NH2N(ads) on Ru(10-11)
functional: rev-vdW-DF2
remark: this method missed its lab check
formation energy (against NH3(g) and H2(g)): 0.43 eV